Simulation summary

monoclinic ZrO2 (P21/c) (εxx = εyy = +2% referred to the polar phase's (111) plane, this phase's own lowest-energy orientation) was studied in r2SCAN+rVV10, where its mass density ρ equals 6.030 g/cc and its effective phonon frequency of the polar modes equals 340 cm⁻¹.
polar o-HfO2 with 6.25% of the cations replaced by Er and 1.56% of the O sites left vacant as compensation (0 GPa, Hf30Er2O63 quasirandom supercell, single configuration, single domain, 1-axis on the long axis, 3-axis on the polarization vector as defined from cubic fluorite) was studied in DFT (r2SCAN) (remark: not checked against measurements), where its piezoelectric charge coefficient (d33) equals -1.6 pm/V, its piezoelectric charge coefficient (d31) equals -3.1 pm/V, its piezoelectric charge coefficient (d32) equals -1.8 pm/V, its piezoelectric charge coefficient (d15) equals -3.1 pm/V, its piezoelectric charge coefficient (d24) equals 6.6 pm/V and its d33,f (clamped film, along c) equals -3.04 pm/V.